Computed values

Crystal  Case  Theory  Remark  Result
bare TiN(100) surface  reaction LaCp3 → C15H14La* + H* (by C-H scission, on the surface's metal atoms; LaCp3 = tris(cyclopentadienyl)lanthanum) at a full inhibitor layer of butanethiol (bound by BuSH → C4H9S* + ½ H2; 5.6 per nm²), at a gas pressure of 10 Pa, in a 1.78 nm² simulation cell  transition-state theory on r2SCAN+rVV10  not checked against measurements; from a constrained structure, not a true saddle; other bonds change too; the inhibitors move aside, over an unknown barrier; the reference layer relaxed to a lower form; with estimated vibrations  log10 A (s⁻¹), reaction from the adsorbed state, 250 °C 12.7; base-10 logarithm of the unimolecular rate constant from the adsorbed state in s⁻¹ at 250 °C -50.6
clean W(110) surface  reaction [C4H9S]* + Mo(PhEt)2 → [C4H9S]Mo(PhEt)* + PhEt (Mo(PhEt)2 = bis(ethylbenzene)molybdenum) at a full inhibitor layer of butanethiol (bound by BuSH → C4H9S* + ½ H2; 6.1 per nm²), at a gas pressure of 10 Pa, in a 1.48 nm² simulation cell  transition-state theory on r2SCAN+rVV10  not checked against measurements; from a constrained structure, not a true saddle; its electronic state is in doubt; with estimated vibrations  log10 A (s⁻¹), reaction from the adsorbed state, 250 °C 11.6; base-10 logarithm of the unimolecular rate constant from the adsorbed state in s⁻¹ at 250 °C -79.4
hydroxyl-covered wurtzite ZnO(0001) (bridging OH coverage 5.6 nm⁻²)  reaction HfCl4 → HfCl3* + Cl* at a full inhibitor layer of (dimethylamino)trimethylsilane (bound by SiMe3(NMe2) + H* → SiC3H9* + C2H7N; 2.8 per nm²), at a gas pressure of 10 Pa, in a 1.44 nm² simulation cell  transition-state theory on r2SCAN+rVV10  not checked against measurements; the polar slab has an unscreened field; with estimated vibrations  log10 A (s⁻¹), reaction from the adsorbed state, 250 °C 11.3; base-10 logarithm of the unimolecular rate constant from the adsorbed state in s⁻¹ at 250 °C 2.0
native-oxide model for ruthenium consisting of a disordered RuO₂ layer on Ru(0001) with 3.8 OH per square nanometre  reaction Ru(chd)(CO)3 → Ru(chd)(CO)2* + CO* (Ru(chd)(CO)3 = tricarbonyl(1,3-cyclohexadiene)ruthenium), at a gas pressure of 10 Pa, in a 1.57 nm² simulation cell  transition-state theory on r2SCAN+rVV10  this method missed its lab check on sticking probabilities; a lower, reacted state exists; one patch of a glass that a learned potential made; with estimated vibrations  log10 A (s⁻¹), reaction from the adsorbed state, 250 °C 11.7; base-10 logarithm of the unimolecular rate constant from the adsorbed state in s⁻¹ at 250 °C 3.4
bare Cu(111)  reaction Si(NCO)4 → Si(NCO)3* + NCO* at a full inhibitor layer of butanethiol (bound by BuSH → C4H9S* + ½ H2; 6.1 per nm²), 1.48 nm² cell, gas at 10 Pa  transition-state theory on r2SCAN+rVV10  not checked against measurements; from a constrained structure, not a true saddle; includes a rearrangement of the surface; the inhibitors move aside, over an unknown barrier; with estimated vibrations  log10 A (s⁻¹), reaction from the adsorbed state, 250 °C 11.8; base-10 logarithm of the unimolecular rate constant from the adsorbed state in s⁻¹ at 250 °C -43.6
hydroxylated monoclinic HfO2(-111), with 2.3 terminal OH and 2.3 bridging OH per nm²  reaction O-H* + HfCl4 → O-HfCl3* + HCl at a full inhibitor layer of aniline (bound by aniline + OH* → C6H6N* + H2O; 4.6 per nm²), less one molecule per cell,, 1.31 nm² cell, gas at 10 Pa  transition-state theory on r2SCAN+rVV10  not checked against measurements; with estimated vibrations  log10 A (s⁻¹), reaction from the adsorbed state, 250 °C 13.1; base-10 logarithm of the unimolecular rate constant from the adsorbed state in s⁻¹ at 250 °C 4.4
amorphous Ta₂O₅ with 4.7×10¹⁴ OH/cm²  reaction Mo(MeCp)(CO)2(NO) → Mo(MeCp)(CO)(NO)* + CO (Mo(MeCp)(CO)2(NO) = dicarbonyl(methylcyclopentadienyl)(nitrosyl)molybdenum), at a gas pressure of 10 Pa, in a 1.27 nm² simulation cell  transition-state theory on r2SCAN+rVV10  this method missed its lab check on sticking probabilities; one patch of a glass that a learned potential made; other bonds change too; the slab has a lower form; with estimated vibrations  log10 A (s⁻¹), reaction from the adsorbed state, 250 °C 12.3; base-10 logarithm of the unimolecular rate constant from the adsorbed state in s⁻¹ at 250 °C -0.9
α-cristobalite SiO2(101) with 4.9 OCH3 per nm²  reaction HfCl4 → HfCl3* + Cl* (opening one of the surface's Si-O bonds), 1.63 nm² cell, gas at 10 Pa  transition-state theory on r2SCAN+rVV10  this method missed its lab check on sticking probabilities; a higher saddle may lie on the way; with estimated vibrations  log10 A (s⁻¹), reaction from the adsorbed state, 250 °C 11.3; base-10 logarithm of the unimolecular rate constant from the adsorbed state in s⁻¹ at 250 °C -5.4
clean Ru(0001) surface  reaction Ta(NtBu)(NMe2)3 → Ta(NtBu)(NMe2)2* + NMe2* (Ta(NtBu)(NMe2)3 = (tert-butylimido)tris(dimethylamido)tantalum) at a full inhibitor layer of butanethiol (bound by BuSH → C4H9S* + ½ H2; 5.7 per nm²), less one molecule per cell,, at a gas pressure of 10 Pa, in a 1.57 nm² simulation cell  transition-state theory on r2SCAN+rVV10  not checked against measurements; a structure isn't fully relaxed; from a constrained structure, not a true saddle; with estimated vibrations  log10 A (s⁻¹), reaction from the adsorbed state, 250 °C 9.3; base-10 logarithm of the unimolecular rate constant from the adsorbed state in s⁻¹ at 250 °C -43.9
clean c-TaN(100), distorted  reaction HfCp2Cl2 → Hf(C5H5)Cl2* + C5H5* (HfCp2Cl2 = dichlorobis(cyclopentadienyl)hafnium), at a gas pressure of 10 Pa, in a 1.54 nm² simulation cell  transition-state theory on r2SCAN+rVV10  this method missed its lab check on sticking probabilities; a higher saddle may lie on the way; a structure isn't fully relaxed; its electronic state is in doubt; the ideal slab's distortion is peculiar to this cell; the saddle covers only part of the step; with estimated vibrations  log10 A (s⁻¹), reaction from the adsorbed state, 250 °C 13.0; base-10 logarithm of the unimolecular rate constant from the adsorbed state in s⁻¹ at 250 °C 8.2
(0001) surface of β-Si₃N₄ bearing 6.0 Si-H bonds and 6.0 NH groups per square nanometer  reaction N-H* + RuCp2 → N-Ru(C5H5)* + CpH (RuCp2 = bis(cyclopentadienyl)ruthenium), at a gas pressure of 10 Pa, in a 1.50 nm² simulation cell  transition-state theory on r2SCAN+rVV10  this method missed its lab check on sticking probabilities; with estimated vibrations  log10 A (s⁻¹), reaction from the adsorbed state, 250 °C 12.6; base-10 logarithm of the unimolecular rate constant from the adsorbed state in s⁻¹ at 250 °C -16.2
amorphous MoO₃ slab with a surface OH density of 4.1 per nm², modeling the native oxide on molybdenum  reaction O-[C3H9Si]* + MoCl5 → O-MoCl4* + [C3H9Si]Cl at a full inhibitor layer of (dimethylamino)trimethylsilane (bound by SiMe3(NMe2) + H* → SiC3H9* + C2H7N; 2.7 per nm²), less one molecule per cell,, at a gas pressure of 10 Pa, in a 1.46 nm² simulation cell  transition-state theory on r2SCAN+rVV10  not checked against measurements; may be too low, as electrons probably enter the slab's coarsely sampled conduction band; one patch of a glass that a learned potential made; with estimated vibrations  log10 A (s⁻¹), reaction from the adsorbed state, 400 °C 13.2; base-10 logarithm of the unimolecular rate constant from the adsorbed state in s⁻¹ at 400 °C -8.9
H-capped silicon (100)-(2×1) surface, one H on each atom of the dimers  reaction Hf(MeCp)2Me(OMe) → Hf(MeCp)2(OMe)* + Me* (opening one of the surface's Si-Si bonds; Hf(MeCp)2Me(OMe) = methoxo(methyl)bis(methylcyclopentadienyl)hafnium), at a gas pressure of 10 Pa, in a 1.18 nm² simulation cell  transition-state theory on r2SCAN+rVV10  this method missed its lab check on sticking probabilities; from a constrained structure, not a true saddle; with estimated vibrations  log10 A (s⁻¹), reaction from the adsorbed state, 250 °C 11.3; base-10 logarithm of the unimolecular rate constant from the adsorbed state in s⁻¹ at 250 °C -2.2
wurtzite CoO(0001) with 5.7 bridging OH per nm² (a model of native cobalt oxide)  reaction O-H* + Mo(cht)(CO)3 → O-Mo(CO)3(cht·H)* (Mo(cht)(CO)3 = tricarbonyl(cycloheptatriene)molybdenum), at a gas pressure of 10 Pa, in a 1.40 nm² simulation cell  transition-state theory on r2SCAN+rVV10  this method missed its lab check on sticking probabilities; includes a rearrangement of the surface; the adsorbed molecule has a nearly broken bond; with estimated vibrations  log10 A (s⁻¹), reaction from the adsorbed state, 250 °C 10.9; base-10 logarithm of the unimolecular rate constant from the adsorbed state in s⁻¹ at 250 °C -0.5
clean Co(0001) surface  reaction Ru(acac)2(CO)2 → Ru(acac)(CO)2* + acac* (Ru(acac)2(CO)2 = bis(acetylacetonato)dicarbonylruthenium), at a gas pressure of 10 Pa, in a 1.47 nm² simulation cell  transition-state theory on r2SCAN+rVV10  this method missed its lab check on sticking probabilities; a higher saddle may lie on the way; crowded by its periodic images; the adsorbed molecule has a nearly broken bond  log10 A (s⁻¹), reaction from the adsorbed state, 250 °C 13.9; base-10 logarithm of the unimolecular rate constant from the adsorbed state in s⁻¹ at 250 °C 4.1
bare Mo(110)  reaction MoO2Cl2 → MoOCl2* + O* at a full inhibitor layer of CF3C2H4SH (bound by CF3C2H4SH → C3H4SF3* + ½ H2; 5.9 per nm²), less one molecule per cell,, 1.54 nm² cell, gas at 10 Pa  transition-state theory on r2SCAN+rVV10  not checked against measurements; from a constrained structure, not a true saddle; the inhibitors move aside, over an unknown barrier; the reference layer relaxed to a lower form; the top may be a constrained point on the way into the layer; with estimated vibrations  log10 A (s⁻¹), reaction from the adsorbed state, 400 °C 12.2; base-10 logarithm of the unimolecular rate constant from the adsorbed state in s⁻¹ at 400 °C 5.6
bare NiAl(110) surface  reaction BuSH → SH* + C4H9* (BuSH = butanethiol), at a gas pressure of 10 Pa, in a 0.92 nm² simulation cell  transition-state theory on r2SCAN+rVV10  this method missed its lab check on sticking probabilities; with estimated vibrations  log10 A (s⁻¹), reaction from the adsorbed state, 250 °C 12.9; base-10 logarithm of the unimolecular rate constant from the adsorbed state in s⁻¹ at 250 °C 3.3
amorphous Si2N2O with 1.7 NH2, 3.4 OH and 3.4 NH per nm²  reaction N-H* + Ru(dmbd)(CO)3 → N-Ru(CO)3(dmbd·H)* (Ru(dmbd)(CO)3 = tricarbonyl(2,3-dimethylbutadiene)ruthenium), 1.18 nm² cell, gas at 10 Pa  transition-state theory on r2SCAN+rVV10  this method missed its lab check on sticking probabilities; a lower path may exist; its edge-sharing tetrahedra may be unusually reactive; one patch of a glass that a learned potential made; the slab has a lower form; with estimated vibrations  log10 A (s⁻¹), reaction from the adsorbed state, 250 °C 13.2; base-10 logarithm of the unimolecular rate constant from the adsorbed state in s⁻¹ at 250 °C -4.8